Calculated properties

Compound, Symmetry, System, Theory, Theoretical VBM–CBM gap [eV]
Sr₂GeTeSe₃, Ama2, -, HSE06 hybrid DFT, 2.33
W₆Ba₃P₇, Amm2, -, r2SCAN meta-GGA, 0.00
SrSe₂C₂N₂, C2/c, -, HSE06 hybrid DFT, 4.43
TlSe₃Cl, P2, -, evGW0, 2.61
Bi₂YSe₄Cl, C2/m, -, HSE06 hybrid DFT, 1.81
TlLi₃K₂O₄, P-1, -, HSE06 hybrid DFT, 3.13
ZrCu₂Br₆, R-3, -, HSE06 hybrid DFT, 2.54
Ba₃SbI₃, Pm-3m, start: r²SCAN, GW (G0W0@r2SCAN), 1.97
sodalite-type Ga₃Na₄Ge₃O₁₂Cl, -, -, HSE06 hybrid DFT, 5.46
TiRb₂OCl₄, P4mm, -, r2SCAN+rVV10, 3.30
RbBiO2, R-3m, -, DD-r2SCANH with spin-orbit coupling, 1.89
ScHgCsS₃, P2₁/m, -, r2SCAN+rVV10, 2.07
NbOCl₂, C2, -, HSE06 hybrid DFT, 1.85
YLi₃Br₄Cl₂, C2, -, HSE06 hybrid DFT, 5.31
CdPbF₆, R-3, -, r2SCAN meta-GGA, 3.02
NbSe₂I₂, P-1, -, r2SCAN+rVV10, 1.15